DFT results

HSE06@PBE predicts that monoclinic GeCO4 [C2, No. 5] has a theoretical E_g^dir of 4.444 eV.
r2SCAN+rVV10 gives Ge5SiN8 [R-3m] (+3% biaxial strain in the (0001) plane) (remark: doubtful: it includes the strain energy of another functional's geometry) a strain energy E_s of 30.63 meV per atom.
PBEsol gives IrNiGeSi [Pmn21] (+1.5% shear strain between [010] and [001]) an average nearest-neighbor distance of 2.382 Å, a shortest Ge–neighbor distance in the first coordination shell of 2.392 Å and a distance from germanium to the furthest atom in its first coordination sphere of 2.820 Å.
PBE predicts that tetragonal CdVO3 [P4mm, No. 99] has a theoretical band gap E_g of 0.00 eV.
PBE+D3(BJ) gives hexagonal In2SeS [P-6m2, No. 187] (-1.5% [11-20] uniaxial strain) a strain energy E_s of 1.209 meV per atom and an axial stress under uniaxial loading (tensile positive) of -0.917 GPa.
PBE predicts that Sr2HfPbO6 [P4/mmm] has a wavenumber of the lowest-lying optical phonon at the Brillouin zone centre (negative if imaginary) of -87.24 cm^-1.
PBE gives rhombohedral GaAlPSb [R3m, No. 160] a near-Fermi-level density of states (DOS, window half-width ≈ 0.2 eV) of 0.030 states/eV per atom.
WC gives Al2PAs [R3m] a theoretical E_g^dir of 2.168 eV.
GFN1-xTB (tight binding) gives hexagonal BP (boron phosphide) [P-6m2, No. 187] ((0001) in-plane biaxial strain of +2%) (remark: doubtful) a m_e* of 0.75 m_e. As measured, unstrained BP (zincblende, F-43m) has an electron mass of 0.67 m_e (300 K).
WC predicts that tetragonal BaCuSF (barium copper sulfur fluoride) [P4/nmm, No. 129] (with the lattice vectors of BaCuSeF) has a theoretical band gap E_g of 1.58 eV. Experimentally, BaCuSF (P4/nmm) has a band gap of 3.2 eV (298 K, bulk sample, undoped).
PBEsol gives monoclinic MgZnSe2 [Cm, No. 8] ((100) in-plane biaxial strain of +0.8%) a theoretical band gap E_g of 1.82 eV.
HSE06 predicts that orthorhombic PbTiO4 [Cmmm, No. 65] has a theoretical band gap E_g of 2.43 eV.